Simulation summary

At the PBEsol level, Si: the Si(001) surface with 1 As, 1 P, 1 Si and 2 H added, structure b76b90 shows an energy change from the start of -0.80 eV.